Formula; Symmetry; Functional; Re(ε) at 633 nm; Im(ε) at 633 nm
monoclinic ThRuIn; C2/m; r2SCAN; 2.0; 21
tetragonal Ni4As; I4/m; r2SCAN; -6.6; 16
tetragonal CaFeBN; P4/nmm; r2SCAN; 5.1; 7.6
Ca2MgNi2; C2/c; r2SCAN; -7.1; 15
La3Zr2TaN6; C2/m; r2SCAN; -4.5; 2.9
tetragonal LaRhPdSbAs; P4/nmm; r2SCAN; 2.0; 11
rhombohedral Sc4Mg3In; R-3m; r2SCAN; -3.7; 17
rhombohedral La6RhIrIn2; R-3; r2SCAN; -2.8; 21
rhombohedral Y8C3Se4S; R-3m; r2SCAN; 8.2; 6.0
tetragonal ScPt3Zn2; P4/mmm; r2SCAN; -8.3; 23
tetragonal ErPt2Si2; I4/mmm; r2SCAN; -3.5; 12
orthorhombic Hf4Ti3Nb; Pmm2; r2SCAN; -2.5; 29